Simulation summary

[r²SCAN+rVV10] NiSbTe3 (space group C2/m): nickel 3d occupation number per atom = 8.8, mean energy of the filled nickel 3d states measured from the Fermi level = -2.57 eV, antimony 5s occupation number per atom = 1.9, mean energy of the filled antimony 5s states measured from the Fermi level = -9.31 eV, antimony 5p occupation number per atom = 3.0, mean energy of the filled antimony 5p states measured from the Fermi level = -3.72 eV
[r²SCAN] La6Au2CO (space group P21/c): carbon 2p occupation number per atom = 3.1, mean energy of the filled carbon 2p states measured from the Fermi level = -1.81 eV, oxygen 2p occupation number per atom = 4.8, mean energy of the filled oxygen 2p states measured from the Fermi level = -4.81 eV
[r²SCAN] CuAsTe (space group C2/m): tellurium 5s occupation number per atom = 1.9, mean energy of the filled tellurium 5s states measured from the Fermi level = -11.13 eV, tellurium 5p occupation number per atom = 4.3, mean energy of the filled tellurium 5p states measured from the Fermi level = -2.74 eV
[r²SCAN] Ba3Rh7P2 (space group R-3m): barium 5p occupation number per atom = 5.9, mean energy of the filled barium 5p states measured from the Fermi level = -13.21 eV, rhodium 4d occupation number per atom = 8.5, mean energy of the filled rhodium 4d states measured from the Fermi level = -2.18 eV, phosphorus 3p occupation number per atom = 3.4, mean energy of the filled phosphorus 3p states measured from the Fermi level = -5.43 eV
[r²SCAN] Sr2Pd2Sn intermetallic (space group C2/c): palladium 4d occupation number per atom = 9.5, mean energy of the filled palladium 4d states measured from the Fermi level = -2.94 eV, tin 5s occupation number per atom = 1.6, mean energy of the filled tin 5s states measured from the Fermi level = -7.43 eV, tin 5p occupation number per atom = 3.4, mean energy of the filled tin 5p states measured from the Fermi level = -2.40 eV
[r²SCAN+U] barium lanthanum vanadium oxide (BaLa2VO5) (space group Immm): vanadium 3d occupation number per atom = 3.4, VBM-referenced center of mass of the occupied V 3d partial DOS = -1.50 eV, oxygen 2p occupation number per atom = 4.9, VBM-referenced center of mass of the occupied O 2p partial DOS = -4.38 eV
[r²SCAN+rVV10] GaSnI2Cl (space group Cmcm): gallium 4s occupation number per atom = 2.0, VBM-referenced center of mass of the occupied Ga 4s partial DOS = -3.79 eV, gallium 4p occupation number per atom = 0.9, tin 5s occupation number per atom = 2.0, VBM-referenced center of mass of the occupied Sn 5s partial DOS = -5.48 eV, tin 5p occupation number per atom = 1.6
[r²SCAN+rVV10] C8H7CuO2S (space group Pc): oxygen 2p occupation number per atom = 4.3, VBM-referenced center of mass of the occupied O 2p partial DOS = -5.30 eV, sulfur 3p occupation number per atom = 4.5, VBM-referenced center of mass of the occupied S 3p partial DOS = -5.03 eV